First-principles data

Ge1 Mg1 O2 in Pm by rev-vdW-DF2 => mean distance from the Ge site to its 3 nearest neighbours 2.002 Å